| crystal | space group | method | result |
|---|---|---|---|
| AlInBaF6 | #156 | DFT-r2SCAN | electrons per atom (filled shells, Al 3p) 0.5; band centre from the valence band top (filled shells, Al 3p) -5.90 eV; electrons per atom (filled shells, F 2p) 5.7; band centre from the valence band top (filled shells, F 2p) -4.58 eV |
| SnAl2Ba3Ge | #44 | DFT-r2SCAN | shear modulus 22.3 GPa; Young's modulus 55.1 GPa; Poisson ratio 0.23; density 4.57 g/cm³; hydrostatic bulk modulus 34.4 GPa; universal anisotropy index 0.43 |
| Ga4ZnCu3La2 | #115 | DFT-r2SCAN | colour CIELAB (L*) 77; colour CIELAB (a*) 0.00; colour CIELAB (b*) 2; colour CIELAB (C*) 2 |
| manganese(II) borohydride (Mn(BH4)2) | #142 | DFT-r2SCAN | electrons per atom (filled shells, Mn 3d) 5.3; band centre from the valence band top (filled shells, Mn 3d) -1.59 eV; electrons per atom (filled shells, B 2p) 2.8; band centre from the valence band top (filled shells, B 2p) -2.65 eV; electrons per atom (filled shells, H 1s) 1.0; band centre from the valence band top (filled shells, H 1s) -3.89 eV |
| SrAu2Ga3 | C2/m | DFT-r2SCAN | unscreened plasma energy of free electrons 4.82 eV; least unscreened plasma energy over polarisations 3.63 eV; lowest plasmon 12.76 eV; plasmonic quality −ε1/ε2 at 633 nm 0.65; sunlight absorbed by an opaque piece 32 %; daylight through a 10 nm film 29 % |
| SnCuLaSe3 | #11 | r2SCAN+rVV10 | energy above hull 76 meV/atom; cohesive energy 4.45 eV/atom; density 5.96 g/cm³; formation energy with spin-orbit coupling -1.128 eV/atom |
| ThBa3S7 | #44 | r2SCAN+rVV10 | electron density of states mass 1.7 m_e; effective density of conduction states at 300 K 5.7e+19 per cm³; distance to the next conduction band 0.57 eV; hole mass 2.2 m_e; hole density of states mass 4.8 m_e; effective density of valence states at 300 K 2.7e+20 per cm³ |
| C8H9NO2S | P-1 | r2SCAN+SOC | valence spin splitting 0.00 meV; valence spin splitting coefficient α 0.00 eV Å; conduction spin splitting 0.00 meV; conduction spin splitting coefficient α 0.00 eV Å |